According to r²SCAN, a (110) slab of MnFeB8 (manganese iron boride) in P2/m (10.0 Å slab) (remark: doubtful) has a work function φ of 5.00 eV.